Calculations on the band of the antisymmetric C-H stretch of CH3 bonded to N (the lower in wavenumber of 2 such; 2 modes per cell) at the reacting site before the step (O)2Hf(NEtMe)2* + H2O → (O)2Hf(NEtMe)(OH)* + HNEtMe (earlier: Hf(NEtMe)4 binds at O-H and loses NEtMe as HNEtMe, then the grafted group loses NEtMe as HNEtMe to another O-H) on OH-terminated amorphous SiO₂ (4.1 OH nm⁻²) (1.5 nm² supercell) with r²SCAN+rVV10 (remark: not checked against measurements; one small patch, and a learned potential made the glass) yield an infrared band strength per cell for out-of-plane polarisation of 7.3 km/mol.